formula	space group	case	method	Bader charge of the Ge atom in charge state 0 [e]	Bader charge of the Ge atom in charge state -1 [e]	Bader charge of the Ge atom in charge state -2 [e]
silicon carbodiimide nitride	Aea2	Ge dopant on a C site	DFT (r2SCAN)	1.67	1.31	1.03